| Crystal | System | Theory | Remark | E(parent bulk) − E(monoclinic P21/c bulk) [meV per cation] |
|---|---|---|---|---|
| freestanding (001)-oriented tetragonal ZrO₂ (P42/nmc) thin film with a thickness of 8 cation layers | indexing cell: 3.6 × 3.6 × 5.2 Å, surface substitution: O → 2 F, count on each face: 2 per 26 Å² cell | HSE06 on r2SCAN+rVV10 geometries | not checked against measurements | 95.3 |
| free-standing (100) slab of polar orthorhombic (Pca21) HfO₂ with 2 cation layers | polarization axis c, lattice free to relax in plane, areas based on the as-cleaved geometry, adsorbate-free | LDA on r2SCAN+rVV10 geometries | not checked against measurements | 48.6 |
| free-standing (001) slab of polar orthorhombic (Pca21) Hf₀.₅Zr₀.₅O₂ with 6 cation layers | polar c axis, alternating Hf and Zr planes, 2 HCl adsorbed on each surface per 26 Å² cell, surfaces labeled by the as-cut polarization | LDA on r2SCAN+rVV10 geometries | not checked against measurements | 43.9 |